First-principles data

With DFT (r2SCAN), we obtain for CrNb$_{4}$S$_{8}$ [P6$_{3}$/mmc] a thermal pressure at 300 K (a) of 2.1 MPa/K, a thermal pressure at 300 K (b) of 2.1 MPa/K and a thermal pressure at 300 K (c) of 2.0 MPa/K.